Computed values

Compound	Space group	System	Theory	Result
Ta2Ge	#140	non-spin-polarized	DFT-r2SCAN	ΔEf -0.33 eV atom⁻¹
Ga3Ta5 (101)	#140	-	DFT-r2SCAN	surface energy per unit area 2.40 J/m²